- zinc-blende ZnS in F4̄3m, point defect Ge_{Zn}: DD-RSH-CAM shortest Ge–S bond length, q = +2 2.23 Å, off-centre displacement of the Ge atom at charge +2 0.01 Å, shortest Ge–S bond length, q = +1 2.36 Å, off-centre displacement of the Ge atom at charge +1 0.06 Å, shortest Ge–S bond length, q = 0 2.48 Å, off-centre displacement of the Ge atom at charge 0 0.41 Å